Calculated properties

1. ML PtS₂ atop polar ML CuGaP₂Se₆, √3×√3/1×1 supercell, twist angle 30°, polar layer strained to match, its polarization pointing away from PtS₂, which is on its Cu-free side: HSE06 on r²SCAN+rVV10 geometries (remark: not checked against measurements; the polarity is only the starting one, as the polar layer doesn't keep both) valence band offset (VBO) of PtS₂ measured upward from the polar layer's valence band edge -1.162 eV, valence-band maximum (VBM) energy of PtS₂ aligned to the vacuum beneath the polar layer -6.653 eV, energy of the PtS₂ conduction band minimum minus that of the polar layer -0.191 eV, E_CBM(PtS₂) − E_vac(below the polar layer) -4.093 eV